Computed values

Within PBEsol on r²SCAN geometries, Al interstitial in hydrogenated amorphous silicon carbonitride (a-SiCN:H, 21 at.% H) (charge +2, Fermi level at mid-gap, mean over cells' lowest sites) (remark: not checked against measurements; the glass is a bond-switching model; the guest binds to a flaw of the glass in some cells; charge or spin leaves the guest in some cells; the glass settled further in some cells; this method may prefer other sites) is found to have a dissolution energy relative to bulk Al of 0.15 eV and a solution energy relative to an isolated Al atom of -3.66 eV.

One He atom in non-crystalline Al2O3 (at one cell's lowest site, centred 2.59 Å from the nearest atom of the undisturbed glass, closest contact He to O 2.63 Å) was studied in r²SCAN on r²SCAN+rVV10 geometries (remark: not checked against measurements; a learned potential made the glass), where its ΔE_sol (free gas → dissolved state, negative if exothermic) equals 0.11 eV.

One Cl2 molecule in amorphous SiCN:H with a hydrogen content of 21 at.% (simulation cell Si46N32C26H28) (at one cell's lowest site, centred 1.77 Å from the nearest atom of the undisturbed glass, closest contact Cl to H 1.93 Å) was studied in r²SCAN on r²SCAN+rVV10 geometries (remark: not checked against measurements; the glass is a bond-switching model; for the intact gas, which may also react with the glass), where its ΔE_sol (free gas → dissolved state, negative if exothermic) equals 1.35 eV.

Within PBEsol on r²SCAN geometries, silicon on the tantalum site (SiTa) in Ta2N [P-31m] (rich limits set by the pure elements or spontaneous vacancies, ignoring other compounds) (remark: not checked against measurements) is found to have an E_sol(Si), Ta-rich, μ_Si = E_bulk(Si) of 2.78 eV and an E_sol(Si), N-rich, μ_Si = E_bulk(Si) of 1.19 eV.

Within PBEsol on rescaled r²SCAN geometries, a phosphorus interstitial defect (P_i) in CuAl2 [I4/mcm] (most stable site, P taken from P2 gas) (remark: not checked against measurements) is found to have a solution energy without ZPE correction of -0.07 eV and a solution energy E_sol with r²SCAN ZPE of -0.03 eV.

Within PBEsol on r²SCAN geometries, a substitutional cobalt dopant (CoTi) in Ti [P63/mmc] (remark: not checked against measurements) is found to have a dissolution energy of Co, referenced to bulk Co of 0.26 eV.

Within RPBE on rescaled r²SCAN geometries, N bound to the Al vacancy in AuAl2 [Fm-3m] (N next to 4 Al, one Au atom moved from its own site to a site of Al, including the vacancy's formation, N taken from NH3 with release of H2, removed Al referred to the pure element) (remark: not checked against measurements) is found to have a solution energy without ZPE correction of 2.74 eV and a solution energy E_sol with r²SCAN ZPE of 2.33 eV.

W on Sc's site in Al3Sc [Pm-3m] (rich limits set by the pure elements or spontaneous vacancies, ignoring other compounds) was studied in optB86b-vdW on r²SCAN geometries (remark: not checked against measurements), where its E_sol(W), Al-rich, μ_W = E_bulk(W) equals 0.45 eV and its E_sol(W), Sc-rich, μ_W = E_bulk(W) equals 2.36 eV.

Within r²SCAN on r²SCAN+rVV10 geometries, one H2 molecule in non-crystalline InGaZnO4 (at one cell's lowest site, centred 2.01 Å from the nearest atom of the undisturbed glass, closest contact H to Zn 2.00 Å) (remark: not checked against measurements; a learned potential made the glass; for the intact gas, which may also react with the glass) is found to have a ΔE_sol (free gas → dissolved state, negative if exothermic) of 0.14 eV.

Within rev-vdW-DF2 on r²SCAN+rVV10 geometries, one CH4 molecule in non-crystalline Si4O5N2 (at one cell's lowest site, centred 2.53 Å from the nearest atom of the undisturbed glass, closest contact H to O 2.20 Å) (remark: not checked against measurements; a learned potential made the glass) is found to have a ΔE_sol (free gas → dissolved state, negative if exothermic) of 0.11 eV.

Within RPBE on r²SCAN geometries, interstitial Au in amorphous Pd78Cu6Si16 (relaxed from the largest voids, mean over sites) (remark: not checked against measurements; a learned potential made the glass) is found to have a dissolution energy relative to bulk Au of 0.54 eV.

interstitial Al in amorphous GeO2 (charge +1, Fermi level at mid-gap, mean over cells' lowest sites) was studied in PBEsol on r²SCAN geometries (remark: not checked against measurements; a learned potential made the glass), where its dissolution energy relative to bulk Al equals -4.19 eV and its solution energy relative to an isolated Al atom equals -8.00 eV.